Simulation summary

ordered AgGaTe1.5Se0.5 (C2, no. 5) by hybrid DFT (HSE06) → calculated minimum direct band gap 1.26 eV
B2AsP (P-4m2) by hybrid DFT (HSE06) → calculated minimum direct band gap 2.00 eV